Compound & Case & Method & Remark & Result \\
\hline
O vacancy near the amorphous SiO$_2$/amorphous InGaZnO$_4$ interface (model 2) & 5.7 Å into the amorphous SiO2 from interface 2, at a site bonded to 2 Si & r²SCAN & one site in one model; one charge is only metastable; a lower state of another sort isn't counted; not converged with the cell's size; the same calculation in HSE06 missed its lab check & transition level above valence band of amorphous InGaZnO4 (+2/+1) 1.81 eV \\
Ga vacancy near the a-Al$_2$O$_3$/a-InGaZnO$_4$ heterojunction & 2.2 Å into the amorphous InGaZnO4 from interface 1 & TASK & one site in one model; the glass itself may hold the carrier; an unsure charge correction; the same calculation in HSE06 missed its lab check & transition level above valence band of amorphous InGaZnO4 (-1/-3) 0.94 eV \\